Simulation summary

## hydroxylated α-cristobalite SiO2(101) with 4.9 single silanols per nm², reaction O-SiHCl2* + H2O → O-SiHCl(OH)* + HCl (co-reactant's ligand exchange; following O-H* + SiHCl3 → O-SiHCl2* + HCl; the grafted Si is bonded to one O of the surface), 1.63 nm² slab cell
transition-state theory on ωB97M-V//r2SCAN+rVV10 with a CCSD(T) cluster correction results
remark: r2SCAN+rVV10 missed its lab check on barriers
log10 k (s⁻¹) for barrier crossing from the adsorbed state, 300 °C: 8.1
log10 k (s⁻¹) for barrier crossing from the adsorbed state, 400 °C: 8.7

## β-Si3N4(0001) with 6.0 NH2 and 6.0 NH per nm², reaction N-H* + Co(iPr-amd)2 → N-Co(iPr-amd)* + HiPr-amd (first ligand exchange; iPr-amd = N,N'-diisopropylacetamidinato), 1.50 nm² cell
transition-state theory on r2SCAN+rVV10 results
remark: this method missed its lab check on barriers; a higher saddle may lie on the way; the products lie above the transition state
log10 k (s⁻¹) for barrier crossing from the adsorbed state, 100 °C: 6.2
log10 k (s⁻¹) for barrier crossing from the adsorbed state, 200 °C: 7.5
log10 k (s⁻¹) for barrier crossing from the adsorbed state, 300 °C: 8.2
log10 k (s⁻¹) for barrier crossing from the adsorbed state, 400 °C: 8.8

## 2×1-reconstructed silicon (001) surface passivated with chlorine, reaction P(SiH3)3(g) + Cl* → P(SiH3)2* + SiH3Cl(g) (exchange with a surface group; the two bonds swap partners) at a surface Si atom, periodic cell with a 2.36 nm² cross section
transition-state theory on rev-vdW-DF2//r2SCAN+rVV10 results
remark: not checked against measurements
log10 k for the surface reaction of the adsorbed reactant (k in s⁻¹, 800 °C): 3.8
log10 k for the surface reaction of the adsorbed reactant (k in s⁻¹, 1000 °C): 4.6

## Si0.5Ge0.5(100)(2×1) with two H per dimer (one on each atom), etch step (*Si)Ge(OH)3 + H2O(g) + H2O(g) → *SiH + Ge(OH)4(g) + H2O(g) (H2O breaking the last Ge-Si back bond, with a second H2O as the proton's relay; once the site has reacted with 2 H2O), at the germanium atom originally bound to oxygen at 1.78, 1.79 and 1.80 Å and to silicon at 2.40 Å, with the 2.40 Å bond being cleaved, 1.22 nm² slab model
transition-state theory on HSE06-D3(BJ)//r2SCAN+rVV10 results
remark: r2SCAN+rVV10 missed its lab check on barriers; one random arrangement of the alloy; the relay never takes the proton
log₁₀ of the surface reaction rate constant k (s⁻¹) from the adsorbed state at 25 °C: -21.4
log₁₀ of the surface reaction rate constant k (s⁻¹) from the adsorbed state at 250 °C: -7.0
log₁₀ of the surface reaction rate constant k (s⁻¹) from the adsorbed state at 600 °C: 0.6

## hydroxylated α-Al2O3 (0001) with a bridging OH density of 15.3 nm⁻², reaction O-H* + P(NMe2)3 → O-P(NMe2)2* + HNMe2 (first ligand exchange), periodic cell with a 1.37 nm² cross section
transition-state theory on rev-vdW-DF2//r2SCAN+rVV10 results
remark: r2SCAN+rVV10 missed its lab check on barriers; a lower path may exist
log10 k for the surface reaction of the adsorbed reactant (k in s⁻¹, 100 °C): -15.8
log10 k for the surface reaction of the adsorbed reactant (k in s⁻¹, 200 °C): -9.9
log10 k for the surface reaction of the adsorbed reactant (k in s⁻¹, 300 °C): -6.0
log10 k for the surface reaction of the adsorbed reactant (k in s⁻¹, 400 °C): -3.3

## otherwise H-covered Ge(001)-2×1, reaction BCl2* + H* → BCl* + HCl(g) (elimination from an adsorbed fragment; the group's Cl leaves with the other site's H, and its B atom bonds to that site) at neighbouring atoms of two dimers in one row (Ge-BCl2 and Ge-H), 2.56 nm² cell
transition-state theory on rev-vdW-DF2//r2SCAN+rVV10 results
remark: not checked against measurements; a higher saddle may lie on the way
log10 of the rate coefficient for crossing the barrier, in s⁻¹, at 300 °C: -6.5
log10 of the rate coefficient for crossing the barrier, in s⁻¹, at 400 °C: -3.5
log10 of the rate coefficient for crossing the barrier, in s⁻¹, at 500 °C: -1.3

## clean InN(000-1)-2×2 with In adatoms, reaction N2H4(g) → N2H3* + H* (dissociative adsorption; N2H3 goes to the In adatom and H to the N rest atom) at an adatom and the nearest rest atom (bare In and bare N), 1.30 nm² cell
transition-state theory on RPBE//r2SCAN+rVV10 results
remark: r2SCAN+rVV10 missed its lab check on barriers
log10 k (s⁻¹) for barrier crossing from the adsorbed state, 400 °C: 11.6
log10 k (s⁻¹) for barrier crossing from the adsorbed state, 550 °C: 11.8
log10 k (s⁻¹) for barrier crossing from the adsorbed state, 700 °C: 12.0

## otherwise H-covered AlN(0001)-2×2 with N adatoms, reaction C2H5* + H* → C2H6(g) (recombinative desorption) at an adatom and the nearest rest atom (N-C2H5 and Al-H), 1.00 nm² cell
transition-state theory on RPBE//r2SCAN+rVV10 results
remark: r2SCAN+rVV10 missed its lab check on barriers; a lower path may exist
log10 of the rate coefficient for crossing the barrier, in s⁻¹, at 1100 °C: 2.8
log10 of the rate coefficient for crossing the barrier, in s⁻¹, at 1350 °C: 4.8
log10 of the rate coefficient for crossing the barrier, in s⁻¹, at 1600 °C: 6.3